Calculated properties

[r2SCAN+rVV10] LaF3(0001) facet, ligand transfer F* + SiF2Cl2 → Cl* + SiF3Cl, which hands Cl to a top La atom (originally bonded to 9 F), surface unit cell of 1.33 nm² (remark: other bonds change too): chlorine-lanthanum distance in the transition-state geometry, for the bond that forms = 2.91 Å, silicon-fluorine distance in the transition-state geometry, for the bond that forms = 1.64 Å, r(Si-Cl) at the TS, bond broken = 2.34 Å, r(F-La) at the TS, bond broken = 3.46 Å, lower bound on the barrier's imaginary frequency along the reaction coordinate at the transition state = 40 1/cm